## amorphous TeO2, reaction Te-O + H2O → Te-OH + H-O of one molecule with one Te-O bond, at one 1.86 Å bond picked as typical, with the attacked Te bonded to 4 O, and the leaving O to 2 Te at an angle of 156° to the bond
r2SCAN+rVV10 results
remark: a learned potential made the glass
ZPE(pre-reaction complex) − ZPE(free molecule) − ZPE(empty glass): 0.11 eV
ZPE correction to the reaction energy (from the gas-phase molecule and pristine glass): 0.12 eV

## Nb2O5 with an amorphous structure, reaction Nb-O + CH3OH → Nb-OCH3 + H-O of one molecule with one Nb-O bond, one bond selected for low ETS, r = 2.05 Å, CN(attacked Nb) = 6 O, CN(leaving O) = 2 Nb, θ(Nb–O–Nb) = 135°
r2SCAN+rVV10 results
remark: a learned potential made the glass
ZPE(pre-reaction complex) − ZPE(free molecule) − ZPE(empty glass): 0.12 eV

## Si-rich a-SiN:H with 13 at.% H (Si52N56H16 model), reaction Si-N + HBr → Si-Br + H-N of one molecule with one Si-N bond, one scissile bond of 1.78 Å, chosen for a low-energy TS, Si under attack linked to 3 N and 1 Si, leaving-group N linked to 3 Si at 103° and 113° to the scissile bond
r2SCAN+rVV10 results
remark: the glass is a bond-switching model
ZPE(pre-reaction complex) − ZPE(free molecule) − ZPE(empty glass): 0.04 eV